{"formula": "reaction Ru(tmm)(CO)3* + O* → Ru(CO)3* + CH2C(CH2)CH2O* on Ru(0001) precovered with 10.1 O per nm²", "case": "1.59 nm² cell, tmm: trimethylenemethane", "xc": "optB88-vdW//rev-vdW-DF2", "remark": "the same calculation in rev-vdW-DF2 missed its lab check on clean surfaces' barriers; the barrier may be far too high, as the path may not begin at the reactant's lowest pose; the barrier may be too low, as DFT didn't follow the whole path; DFT didn't follow the whole path", "E_act vs. separately adsorbed reactants [eV]": 2.13}
{"formula": "the reaction MoF6* + Al* → MoF5* + AlF* on Mo(110)", "xc": "RPBE//rev-vdW-DF2", "remark": "an adsorbed state has a lower form, perhaps behind a barrier; the barrier may be too low, as DFT didn't follow the whole path", "E_act vs. separately adsorbed reactants [eV]": 0.09}